Simulation summary

crystal	space group	case	method	remark	result
alpha-Ga2O3	R-3c	Fe on Ga's site	HSE06	less sure for a partly filled d or f shell; a charge may not be stable; the host's gap may be too narrow; this method missed its lab check	trap level E_t − E_v (2+/+) 0.83 eV; trap depth E_c − E_t (2+/+) 3.81 eV; trap level E_t − E_v (+/0) 0.95 eV; trap depth E_c − E_t (+/0) 3.68 eV
orthorhombic Si2N2O (disilicon dinitride oxide)	Cmc21	Fe substituting for Si (Fe_Si), most stable configuration of each charge state	DD-r2SCAN	not checked against measurements	trap level E_t − E_v (−/2−) 5.70 eV; ∂(ε(-1/-2) − E_VBM)/∂P 26 meV/GPa; pressure coefficient of the depth of the (-1/-2) charge transition level below the conduction band edge 38 meV/GPa
wurtzite aluminum nitride	P63mc	Si substituting for N (Si_N), total magnetic moment 2 μB for q = +3 and 3 μB for q = +2	HISS	one charge is never the lowest (negative U); the spin is unsure; this method missed its lab check	trap level E_t − E_v (3+/2+) 1.90 eV; trap depth E_c − E_t (3+/2+) 4.72 eV
ferroelectric orthorhombic hafnia	-	interstitial Cr (Cr_i)	DD-RSH-CAM	a lower state may be missing; less sure for a partly filled d or f shell; this method missed its lab check	trap level E_t − E_v (4+/3+) 0.88 eV; trap depth E_c − E_t (4+/3+) 6.22 eV; trap level E_t − E_v (3+/2+) 4.57 eV; trap depth E_c − E_t (3+/2+) 2.53 eV; trap level E_t − E_v (2+/+) 5.35 eV; trap depth E_c − E_t (2+/+) 1.75 eV